* freestanding (110)-oriented rutile TiO₂ (P42/mnm) film 6 cation layers thick, 2×1, bare, 1 Hf for Ti per cell (38 Å²), dopants in the topmost cation layer: r2SCAN+rVV10 (remark: this method missed its lab check) segregation energy from the film's middle (negative if favorable) 0.112 eV per Hf